DFT results

When Ca5MgTe6 in C2/m, No. 12 is calculated with r2SCAN+rVV10, the atomic volume is 31.0 Å³ per atom.

When BaGd2Te4 in Pnma, No. 62 is calculated with r2SCAN+rVV10, the electron DOS mass m_de is 0.58 m0, the effective conduction band density of states (300 K) is 1.1e+19 per cm³, the separation between the lowest conduction band and the next one of the same spin is 0.18 eV, the effective hole mass is 0.62 m0, the m*_DOS,h is 0.97 m0 and the VB effective density of states at 300 K is 2.4e+19 per cm³.